{"formula": "Gd2Rh3Al", "sg": "R-3m", "xc": "DFT (r2SCAN)", "net magnetic moment [μB/atom]": 2.4}
{"formula": "tetragonal BaO6PbV2", "sg": "P4/mmm", "xc": "WC", "net magnetic moment [μB/atom]": 0.1}